First-principles data

S1 Se1 Sn3 (space group Cmcm) by r²SCAN → N(E) within ~0.2 eV of EF 0.312 states/eV per atom
As4 S1 Se1 Te4 (space group P2/m) by rVV10 → ΘD (elastic) 219.5 K
Ge7 Si3 (space group R3m), +0.8% biaxial strain in the (11-20) plane by HSE06 → calculated E_gap 0.93 eV
La1 Mg1 N1 S1 (space group R3m) by r²SCAN (remark: doubtful) → hole effective mass (harmonic mean over directions) 1.042 m₀
Ba1 Bi1 Br1 Mg1 (space group R-3m) by r²SCAN+SOC → heat of formation -1.45 eV per atom
Mo1 Te4 V1 (space group P-6m2) by r²SCAN+rVV10 → largest on-site spin moment 1.249 μ_B
Al3 As2 In1 Sb2 (space group R3m) by PBEsol → conduction-band effective mass 0.07 m₀
Ba1 H1 P1 (space group R3m) by PBEsol on HSE06 bands + spin-orbit coupling → μn (directional avg., T = 300 K) 42.80 cm2/V·s, basal-plane electron mobility at 300 K 40.35 cm2/V·s, μn (∥ c, T = 300 K) 47.70 cm2/V·s, 300 K hole mobility μp, avg. over crystal directions 51.05 cm2/V·s, mobility of holes parallel to the basal plane at T = 300 K 53.44 cm2/V·s, hole mobility parallel to c at T = 300 K 46.27 cm2/V·s